Relaxed structures from a DFT study of N on Si's site near the interface of SiO2 on the polar faces of 4H-SiC

They can include metastable forms and reference structures, such as a clean host or a free molecule. Learned potentials proposed many of the starting structures, and made any amorphous part.

A periodic cell (C182H16NO126Si239, net moment 1 μB), relaxed in HSE06:
564
Lattice="10.6704 11.089 0 -11.524 11.089 0 -0.8096 0.6209 25.9901" pbc="T T T"
C 4.094 4.655 0.522
C 3.594 15.743 0.519
N 8.314 9.359 0.623
C 2.699 18.726 0.639
C 0.995 5.323 0.741
C -4.962 6.879 0.714
C 3.241 7.626 0.668
C -2.819 9.033 0.712
C 7.533 12.209 0.741
C -6.586 12.719 0.667
C 4.506 12.739 0.65
C 1.903 2.407 0.774
C -1.074 3.094 0.798
C -4.08 3.93 0.786
C -1.904 6.093 0.811
C 0.214 8.296 0.815
C -5.801 9.817 0.794
C 5.355 9.824 0.789
C -8.792 10.571 0.767
C 2.335 10.564 0.771
C -0.667 11.205 0.781
C 10.439 11.255 0.773
C -3.563 12.12 0.758
C 1.447 13.484 0.773
C -1.528 14.138 0.822
C -4.493 14.946 0.82
C 0.446 16.42 0.757
C -0.33 19.396 0.801
C 6.393 6.842 0.854
C -2.523 17.198 0.979
Si 2.782 5.862 1.193
Si -7.879 14 1.246
Si 3.188 13.997 1.242
Si 2.268 16.957 1.184
Si -6.25 8.093 1.343
Si -4.068 10.318 1.286
Si 7.064 10.401 1.254
Si -5.752 16.203 1.345
Si 5.283 16.24 1.303
Si 1.417 19.919 1.344
Si -1.599 20.651 1.345
Si 0.62 3.604 1.398
Si -2.365 4.348 1.393
Si -0.213 6.597 1.449
Si -3.252 7.33 1.354
Si 4.982 8.079 1.369
Si 1.933 8.819 1.362
Si -1.103 9.499 1.384
Si -7.072 11.042 1.374
Si 4.056 11.046 1.363
Si -10.058 11.779 1.392
Si 1.038 11.754 1.391
Si -4.93 13.242 1.386
Si 6.161 13.306 1.358
Si 0.156 14.674 1.406
Si -1.46 1.41 1.502
Si -1.894 12.444 1.52
Si -2.814 15.373 1.465
Si -0.755 17.705 1.479
C -3.753 17.933 1.574
C 2.758 5.843 3.139
C 2.304 16.933 3.132
C -3.664 18.329 3.074
C -3.228 7.32 3.237
C -6.237 8.072 3.224
C 4.889 8.069 3.232
C 1.916 8.805 3.244
C -4.068 10.304 3.202
C 7.045 10.315 3.164
C 4.041 11.037 3.24
C 6.163 13.249 3.24
C -7.904 13.983 3.174
C 3.188 13.989 3.167
C -5.802 16.177 3.23
C 5.288 16.206 3.202
C 1.454 19.895 3.229
C -1.558 20.613 3.225
C 0.621 3.616 3.273
C -2.366 4.368 3.265
C -0.217 6.576 3.299
C -1.094 9.516 3.264
C -7.072 11.031 3.251
C -10.062 11.761 3.267
C 1.044 11.755 3.268
C 9.173 12.491 3.334
C -4.935 13.223 3.265
C 0.185 14.693 3.279
C -2.796 15.409 3.316
C -0.662 17.657 3.312
C -1.923 12.463 3.352
Si 2.344 4.126 3.831
Si 4.454 6.334 3.836
Si 6.617 8.548 3.774
Si -4.517 8.567 3.839
Si 4.875 14.48 3.847
Si 1.906 15.213 3.828
Si 4.005 17.431 3.827
Si -1.979 18.88 3.835
Si 0.208 1.903 3.924
Si -0.653 4.849 3.896
Si -3.669 5.599 3.856
Si 1.503 7.072 3.859
Si -1.518 7.802 3.891
Si -7.51 9.305 3.866
Si 3.618 9.308 3.868
Si 0.622 10.023 3.885
Si -2.373 10.738 3.908
Si 8.72 10.761 3.889
Si -5.362 11.504 3.875
Si 5.749 11.517 3.851
Si -8.346 12.265 3.864
Si 2.76 12.267 3.858
Si -0.218 12.977 3.932
Si -3.231 13.695 3.922
Si 7.868 13.732 3.889
Si -6.22 14.46 3.866
Si -1.088 15.922 3.911
Si -4.095 16.653 3.866
Si 1.054 18.162 3.855
Si 0.168 21.115 3.865
C 2.343 4.123 5.739
C -3.662 5.595 5.746
C 4.454 6.338 5.733
C -4.516 8.56 5.737
C 6.607 8.551 5.693
C 5.746 11.501 5.743
C 4.881 14.468 5.744
C 1.912 15.211 5.737
C 4.017 17.43 5.728
C 1.057 18.161 5.746
C -1.964 18.891 5.733
C 0.197 1.899 5.795
C -0.657 4.849 5.772
C 1.495 7.071 5.751
C -1.516 7.804 5.772
C -7.502 9.3 5.759
C 3.612 9.302 5.758
C 0.622 10.025 5.777
C -2.377 10.745 5.786
C 8.721 10.759 5.767
C -5.361 11.495 5.764
C -8.346 12.257 5.764
C 2.758 12.259 5.759
C -0.228 12.98 5.803
C -3.233 13.705 5.793
C 7.867 13.724 5.768
C -6.216 14.459 5.76
C -1.086 15.931 5.782
C -4.086 16.676 5.755
C 0.179 21.114 5.762
Si 0.638 3.628 6.381
Si -2.373 4.362 6.371
Si 2.763 5.841 6.386
Si -0.217 6.577 6.371
Si -3.238 7.325 6.362
Si -6.222 8.064 6.369
Si 4.895 8.063 6.354
Si 1.911 8.796 6.389
Si -1.087 9.526 6.402
Si -4.087 10.269 6.401
Si 7.017 10.268 6.375
Si -7.068 11.02 6.393
Si 4.04 11.024 6.385
Si -10.051 11.753 6.399
Si 1.056 11.753 6.405
Si -1.946 12.473 6.395
Si 9.148 12.486 6.379
Si -4.945 13.214 6.39
Si 6.157 13.224 6.371
Si -7.916 13.975 6.394
Si 3.183 13.979 6.386
Si 0.211 14.712 6.385
Si -2.801 15.439 6.38
Si -5.798 16.192 6.366
Si 5.296 16.199 6.358
Si 2.328 16.931 6.382
Si -0.656 17.667 6.357
Si -3.664 18.408 6.355
Si 1.469 19.885 6.384
Si -1.527 20.614 6.38
C -2.368 4.357 8.247
C -0.212 6.58 8.245
C -3.238 7.331 8.236
C 9.147 12.478 8.25
C -5.8 16.196 8.246
C 5.296 16.2 8.24
C -0.646 17.672 8.235
C -3.665 18.419 8.23
C 0.643 3.627 8.257
C 2.759 5.839 8.28
C -6.215 8.063 8.263
C 4.892 8.063 8.252
C 1.909 8.796 8.277
C -1.085 9.532 8.284
C -4.085 10.275 8.29
C 7.013 10.274 8.27
C -7.067 11.017 8.288
C 4.036 11.02 8.281
C -10.049 11.755 8.287
C 1.053 11.757 8.293
C -1.947 12.473 8.264
C -4.947 13.208 8.268
C 6.152 13.213 8.252
C -7.914 13.97 8.289
C 3.185 13.973 8.283
C 0.216 14.714 8.26
C -2.796 15.441 8.254
C 2.328 16.93 8.277
C 1.474 19.885 8.274
C -1.519 20.619 8.267
Si -1.059 3.103 8.844
Si -1.936 6.114 8.822
Si -4.535 14.941 8.837
Si 6.562 14.945 8.829
Si -2.365 17.201 8.819
Si 1.052 5.344 8.91
Si -4.936 6.83 8.885
Si -7.913 7.565 8.912
Si 3.192 7.564 8.909
Si 0.2 8.298 8.9
Si -2.801 9.043 8.903
Si -5.792 9.781 8.922
Si 5.31 9.782 8.912
Si -8.77 10.52 8.913
Si 2.334 10.521 8.913
Si -0.662 11.262 8.91
Si -3.651 12.002 8.92
Si 7.445 12.003 8.905
Si -6.645 12.736 8.944
Si 4.455 12.739 8.935
Si -9.618 13.486 8.923
Si 1.483 13.488 8.924
Si -1.485 14.189 8.851
Si -7.492 15.693 8.919
Si 3.604 15.696 8.914
Si 0.621 16.435 8.905
Si -5.361 17.917 8.883
Si -0.234 19.388 8.893
Si -3.231 20.131 8.894
Si -1.095 22.351 8.898
C -1.045 3.09 10.703
C -1.935 6.119 10.668
C -1.471 14.179 10.708
C -4.542 14.933 10.685
C 6.555 14.934 10.678
C -2.363 17.207 10.666
C 1.051 5.34 10.817
C -4.932 6.829 10.78
C -7.906 7.566 10.816
C 3.195 7.566 10.815
C 0.195 8.292 10.788
C -2.801 9.043 10.796
C -5.789 9.782 10.825
C 5.309 9.782 10.817
C -8.771 10.521 10.8
C 2.329 10.523 10.8
C -11.767 11.27 10.789
C -0.667 11.271 10.798
C -3.646 12.008 10.827
C 7.45 12.008 10.815
C -9.618 13.495 10.827
C 1.481 13.497 10.827
C -7.487 15.694 10.822
C 3.61 15.697 10.818
C 0.622 16.43 10.813
C -5.359 17.917 10.778
C -0.235 19.382 10.783
C -3.231 20.132 10.788
C -6.646 12.736 10.869
C 4.453 12.738 10.862
Si -2.366 4.352 11.085
Si -2.793 15.441 11.087
Si -1.512 1.422 11.445
Si -5.327 5.091 11.382
Si 2.764 5.842 11.449
Si -0.258 6.559 11.393
Si -3.216 7.297 11.384
Si -9.203 8.797 11.414
Si 1.898 8.797 11.414
Si -1.083 9.54 11.393
Si -4.078 10.277 11.439
Si 7.018 10.278 11.433
Si -10.055 11.761 11.403
Si 1.046 11.762 11.405
Si -4.92 13.25 11.45
Si 6.178 13.251 11.443
Si -5.754 16.179 11.384
Si 2.335 16.931 11.448
Si -0.687 17.648 11.39
Si -3.643 18.386 11.38
Si -1.513 20.629 11.387
Si 0.602 3.619 11.453
Si -6.198 8.058 11.461
Si 4.902 8.059 11.457
Si -7.078 10.995 11.48
Si 4.023 10.997 11.475
Si -1.937 12.512 11.453
Si -7.926 13.987 11.5
Si 3.174 13.989 11.496
Si 0.176 14.709 11.453
C -2.358 4.336 12.807
C -2.785 15.425 12.81
C -5.28 5.079 13.26
C -0.286 6.529 13.292
C -3.196 7.266 13.278
C -9.22 8.793 13.288
C 1.878 8.795 13.288
C -1.08 9.555 13.261
C -4.078 10.277 13.325
C 7.018 10.279 13.322
C -10.05 11.763 13.259
C 1.05 11.765 13.26
C -5.707 16.168 13.261
C -0.713 17.618 13.289
C -3.624 18.356 13.274
C -1.509 20.644 13.254
C -1.516 1.449 13.421
C 0.562 3.623 13.406
C 2.784 5.857 13.353
C -6.178 8.053 13.402
C 4.919 8.054 13.398
C -7.079 10.977 13.403
C 4.021 10.979 13.398
C -1.941 12.539 13.427
C -4.904 13.265 13.379
C 6.194 13.266 13.374
C 0.137 14.714 13.405
C 2.357 16.945 13.352
C -7.944 14.008 13.461
C 3.156 14.01 13.457
Si -0.905 4.79 13.837
Si -3.46 5.433 13.783
Si -1.502 7.811 13.842
Si -1.331 15.88 13.838
Si -3.887 16.523 13.784
Si -1.929 18.9 13.835
Si -2.742 2.879 13.865
Si -6.542 6.295 13.915
Si 4.555 6.297 13.914
Si 1.421 7.07 13.889
Si -10.482 10.042 13.876
Si 0.618 10.045 13.88
Si -2.368 10.773 13.925
Si 8.728 10.772 13.921
Si -3.169 13.969 13.869
Si 0.993 18.157 13.888
Si 0.222 1.869 13.987
Si 2.244 4.196 14.038
Si -4.433 8.523 13.957
Si 6.664 8.525 13.952
Si -7.543 9.212 14.031
Si 3.556 9.214 14.027
Si -5.354 11.517 13.963
Si 5.742 11.521 13.964
Si -8.366 12.233 13.96
Si 2.735 12.235 13.955
Si -0.202 12.961 13.988
Si -6.176 14.502 13.955
Si 4.922 14.503 13.954
Si 1.819 15.285 14.038
C -2.379 4.404 15.123
C -2.805 15.495 15.126
H 1.261 7.142 15.336
H 0.834 18.227 15.336
O -6.304 6.159 15.542
O 4.798 6.164 15.541
O -1.557 7.941 15.472
O -10.432 10.207 15.52
O 0.672 10.216 15.524
O -1.985 19.028 15.464
O 0.422 1.65 15.647
O -4.102 8.559 15.587
O 6.992 8.559 15.582
O -7.769 8.939 15.649
O 3.328 8.943 15.645
O -2.36 10.511 15.554
O 8.736 10.508 15.55
O -5.454 11.536 15.579
O 5.631 11.552 15.581
O -8.579 12.11 15.589
O 2.528 12.117 15.585
O 0.004 12.748 15.647
O -6.01 14.72 15.584
O 5.087 14.719 15.583
O 1.989 4.49 15.654
O 1.565 15.574 15.655
Si -2.606 9.002 16.122
Si -3.036 20.087 16.116
H -2.396 4.445 16.208
Si -10.003 11.624 16.214
Si 1.105 11.635 16.213
H -2.823 15.536 16.211
Si -6.337 16.006 16.509
Si 4.758 16.002 16.512
H -0.71 1.762 17.084
Si 2.402 5.144 17.087
O 2.446 6.758 17.08
Si -8.015 8.246 17.111
Si 3.074 8.256 17.107
Si -5.299 11.838 17.143
Si 5.778 11.861 17.147
H -1.125 12.871 17.08
Si 1.974 16.225 17.091
O 2.023 17.84 17.081
O -4.072 12.866 17.33
O 7.008 12.888 17.33
O -7.644 15.665 17.392
O 3.453 15.658 17.398
O -4.826 5.283 17.643
O -5.255 16.369 17.646
O -2.339 8.953 17.689
O -6.635 12.546 17.74
O 4.444 12.573 17.75
O -2.769 20.025 17.682
O -6.557 8.19 17.794
O 4.525 8.208 17.801
O -9.89 11.478 17.815
O 1.233 11.504 17.814
O -1.095 1.545 17.942
O -5.025 10.407 17.859
O 6.053 10.428 17.862
O -1.5 12.652 17.942
O -9.014 9.092 18.065
O 2.074 9.104 18.056
O 1.516 4.604 18.327
O 1.08 15.692 18.328
Si -2.914 13.245 18.39
Si 8.175 13.267 18.381
O -2.363 3.798 18.5
O -2.82 14.866 18.533
Si -5.514 9.073 18.64
Si 5.573 9.088 18.64
O -2.138 6.492 18.704
O -2.582 17.569 18.729
Si -2.693 7.998 18.939
Si -9.623 10.312 18.938
Si 1.488 10.332 18.934
Si -3.141 19.079 18.932
O -4.751 19.17 19.028
O -4.304 8.087 19.053
Si -6.972 13.305 19.134
Si -5.209 5.051 19.241
Si 4.119 13.332 19.151
Si -5.659 16.13 19.238
O -8.532 13.694 19.258
O 2.566 13.74 19.32
O -6.045 14.575 19.403
O 5.062 14.59 19.413
Si -2.386 5.087 19.482
Si -2.846 16.163 19.504
Si 1.902 3.721 19.644
H -6.256 5.952 19.715
O 0.083 10.039 19.661
Si 1.442 14.837 19.669
H -6.714 17.025 19.702
O -0.351 21.094 19.676
O -3.334 12.524 19.777
O 7.741 12.593 19.784
O -6.233 9.562 19.986
O 4.879 9.574 20.001
O -3.864 5.239 20.123
O -4.326 16.328 20.134
O 0.546 3.027 20.188
O -8.585 10.662 20.152
O 2.528 10.669 20.152
O 0.089 14.118 20.194
O -2.016 8.59 20.266
O -6.566 12.257 20.284
O 4.536 12.274 20.288
O -2.494 19.701 20.258
O -1.295 4.872 20.648
Si -7.039 10.769 20.666
Si 4.072 10.785 20.674
O -1.77 15.935 20.68
Si -0.976 9.686 20.827
Si -1.451 20.791 20.821
O 2.475 4.655 20.868
O 1.946 15.812 20.894
Si -0.487 3.623 21.295
O -1.837 10.96 21.329
O 9.241 11.005 21.29
Si -2.844 12.23 21.281
Si 8.255 12.29 21.277
Si -0.958 14.68 21.308
O -1.531 2.486 21.735
O -1.988 13.529 21.743
O 1.12 6.704 21.768
O 0.474 17.775 21.835
O -0.176 9.02 22.073
O -0.731 20.121 22.107
Si 1.716 5.25 22.177
O -6.582 10.68 22.218
O 4.537 10.712 22.227
O -4.173 12.004 22.199
O 6.934 12.072 22.207
Si 1.158 16.354 22.211
O 0.457 4.238 22.485
O -0.041 15.279 22.519
Si 0.278 7.649 22.775
Si -0.344 18.746 22.835
Si -5.474 11.523 23.062
Si 5.633 11.583 23.064
O -1.054 6.828 23.238
O -1.704 17.983 23.343
O 2.627 5.498 23.496
O 2.056 16.63 23.53
O -6.294 12.661 23.83
O 4.797 12.724 23.816
O 1.26 7.909 24.046
O -2.245 4.514 24.125
O 0.657 19.04 24.081
O 3.623 14.813 24.235
O -2.784 15.586 24.173
O -1.333 2.087 24.332
O -6.058 6.009 24.329
O -7.201 8.192 24.294
O -4.442 8.252 24.311
O -8.73 10.134 24.347
O -4.937 10.653 24.3
O 6.181 10.743 24.317
O -11.08 11.32 24.335
O -7.317 14.818 24.278
O 4.066 8.226 24.449
O 2.413 10.114 24.366
O -2.391 10.395 24.361
O 0.003 11.26 24.359
O -8.87 12.705 24.389
O 2.205 12.662 24.376
O -1.78 13.147 24.356
O -6.364 17.129 24.389
O -4.763 19.448 24.391
O -2.771 21.515 24.351
Si -1.468 5.917 24.497
Si -7.768 16.296 24.632
Si 3.208 16.29 24.622
Si -2.101 17.029 24.585
Si -5.81 7.53 24.839
Si -8.697 8.58 24.781
Si 2.525 8.568 24.818
Si -3.786 9.68 24.849
Si -7.411 13.312 24.771
Si 3.643 13.316 24.753
Si 7.344 9.807 24.893
Si 1.51 11.315 24.919
Si -9.587 11.358 24.916
Si -1.465 11.647 24.909
Si 9.655 11.691 24.902
Si 5.472 7.537 24.956
Si -2.291 3.174 25.066
Si -2.757 14.225 25.088
O -0.067 5.689 25.32
O -0.658 16.825 25.344
O -2.505 6.811 25.373
O -4.092 13.226 25.375
O 7.025 13.295 25.353
O -3.186 17.83 25.522
H 1.009 3.034 25.67
H -4.862 4.531 25.682
H -0.62 8.869 25.711
H -6.64 10.45 25.691
H 4.488 10.441 25.688
H 0.554 14.11 25.669
H -5.26 15.559 25.718
H -1.127 19.943 25.699
